A pair made of a Sn substitutional and an Au substitutional ($\mathrm{Sn_{Si}}$–$\mathrm{Au_{Si}}$) in c-Si (charge +1, spin 1, about C3v symmetry, nucleus: Au with 3 Si at 2.42 Å and 1 Sn at 2.70 Å, part of the defect and with the most spin) was studied in DD-PBE0 on HSE06 geometries (remark: transition-metal guests' couplings missed their lab check; the ground state is unsure; the orbital term is left out, and may be large), where its isotropic ¹⁹⁷Au hyperfine coupling a equals -25.7 MHz and its axial ¹⁹⁷Au hyperfine coupling b (A∥ = a + 2b) equals -9.44 MHz.